DFT results

CaSrSn2O6 [I-42m] was studied in r2SCAN+rVV10 (remark: doubtful), where its hole mass (harmonic mean over directions) equals 1.601 m_e. O8 Si1 Ti1 Zr2 [Cmmm] (uniaxial strain ∥ [100]: -2%) was studied in GGA-PBE (remark: doubtful), where its hole mass (harmonic mean over directions) equals 1.996 m_e. Within TPSS, Al1 Ga3 O6 [Cm] (remark: doubtful) is found to have a hole mass (harmonic mean over directions) of 3.158 m_e. Within GGA-PBE, Bi1 Hf2 Li1 O6 [C2/m] (biaxially strained by +0.8% in the (001) plane) is found to have a hole mass (harmonic mean over directions) of 2.165 m_e, an energy relative to the unstrained cell of 0.702 meV/atom and a mean in-plane stress, positive in tension of 1.084 GPa. Within rev-vdW-DF2, WMoO6 [P21/m] is found to have a hole mass (harmonic mean over directions) of 1.742 m_e. Within GGA-PBEsol, O3 Pb1 Sn1 [Amm2] (remark: doubtful) is found to have a hole mass (harmonic mean over directions) of 0.989 m_e. Within LDA (VWN), a 2D slab of cuprous bromide (CuBr) (remark: doubtful) is found to have a hole mass (harmonic mean over directions) of 1.396 m_e. scandium mononitride (ScN) [P6$_3$/mmc] was studied in GGA-PBE, where its hole mass (harmonic mean over directions) equals 0.339 m_e. TiSn2GeO8 [Cmm2] was studied in TASK, where its hole mass (harmonic mean over directions) equals 1.432 m_e. Within GGA-PBE, vacancy-ordered double perovskite cesium hexaiodoplatinate (remark: doubtful) is found to have a hole mass (harmonic mean over directions) of 1.022 m_e. Hf1 O6 Sr2 Zr1 [I4/m] (+1.6% biaxial strain in (001), no Poisson relaxation) was studied in GGA-PBEsol (remark: doubtful), where its hole mass (harmonic mean over directions) equals 2.109 m_e. Within GGA-PBE, Al2 As1 P1 [P3m1] (cell parameters taken from Ga$_2$PAs) is found to have a hole mass (harmonic mean over directions) of 0.334 m_e. Within GGA-PBE, Li8CeO6 [R-3] is found to have a hole mass (harmonic mean over directions) of 2.221 m_e. Within TPSS, Mg4 Se1 Te3 [R3m] is found to have a hole mass (harmonic mean over directions) of 0.494 m_e. lithium gallium oxide (LiGaO$_2$) [P4/mmm] (uniaxial strain ∥ [001]: +0.8%) was studied in DFT-LDA, where its hole mass (harmonic mean over directions) equals 1.127 m_e, its energy relative to the unstrained cell equals 0.813 meV/atom and its uniaxial stress, positive in tension equals 4.239 GPa. Within DFT-LDA, B2 In1 N3 [C2/m] (remark: doubtful: the gap is so narrow that the bands may be inverted) is found to have a hole mass (harmonic mean over directions) of 0.356 m_e. Within r2SCAN meta-GGA, Nb1 O6 Sb1 Ti1 [P-1] (+1% biaxial strain in (001), no Poisson relaxation) is found to have a hole mass (harmonic mean over directions) of 1.083 m_e, an energy relative to the unstrained cell of 1.720 meV/atom and a mean in-plane stress, positive in tension of 2.669 GPa. paraelectric LN (uniaxial strain ∥ [1-100]: +3%) was studied in optB88-vdW (remark: doubtful), where its hole mass (harmonic mean over directions) equals 1.918 m_e. Y2Ga3N5 [Immm] was studied in GGA-PBE, where its hole mass (harmonic mean over directions) equals 0.204 m_e. Hf3Ge3N8 [R3] was studied in GGA-PBEsol, where its hole mass (harmonic mean over directions) equals 1.379 m_e. Within GGA-PBE, Al1 Ga2 N3 [Cc] (biaxially strained by -1% in the (001) plane) is found to have a hole mass (harmonic mean over directions) of 0.480 m_e, an energy relative to the unstrained cell of 3.177 meV/atom and a mean in-plane stress, positive in tension of -4.478 GPa. Within GLLB-SC, O9 Pb3 Ti2 Zr1 [Pmm2] (biaxially strained by +1% in the (010) plane) (remark: doubtful) is found to have a hole mass (harmonic mean over directions) of 0.626 m_e. Ge2 In1 Sb1 Te5 [Cm] (biaxially strained by +1.5% in the (100) plane) was studied in GGA-PBE (remark: doubtful: the gap is so narrow that the bands may be inverted), where its hole mass (harmonic mean over directions) equals 0.591 m_e. scheelite calcium tungsten oxide (biaxially strained by -2% in the (001) plane) was studied in GGA-PBE, where its hole mass (harmonic mean over directions) equals 2.159 m_e, its energy relative to the unstrained cell equals 5.953 meV/atom and its mean in-plane stress, positive in tension equals -3.417 GPa. BiSbSe3 [Cm] was studied in r2SCAN+D3(BJ), where its hole mass (harmonic mean over directions) equals 0.381 m_e. Within GGA-PBEsol, Cl2 K2 Na2 O1 [I4/mmm] (remark: doubtful) is found to have a hole mass (harmonic mean over directions) of 1.450 m_e. YScIn2N4 [Pmm2] (+1.6% uniaxial strain along [100]) was studied in GGA-PBE (remark: doubtful), where its hole mass (harmonic mean over directions) equals 0.738 m_e. titanium orthosilicate (TiSiO$_4$) [Cmmm] (cell parameters taken from SnSiO$_4$) was studied in GGA-PBEsol, where its hole mass (harmonic mean over directions) equals 1.680 m_e. Ge2 Hf1 O8 Si1 [Cmmm] (uniaxial strain ∥ [010]: +1.2%) was studied in GGA-PBEsol, where its hole mass (harmonic mean over directions) equals 1.732 m_e, its energy relative to the unstrained cell equals 1.849 meV/atom and its uniaxial stress, positive in tension equals 5.461 GPa. HfGeO4 [P-4m2] (at 4 GPa) was studied in r2SCAN meta-GGA (remark: doubtful), where its hole mass (harmonic mean over directions) equals 1.615 m_e. Within GGA-PBEsol, Hf1 O8 Zr3 [P-42m] (remark: doubtful) is found to have a hole mass (harmonic mean over directions) of 1.557 m_e. Within DFT-LDA, a 2D slab of Ga1 In3 Te4 is found to have a hole mass (harmonic mean over directions) of 2.871 m_e.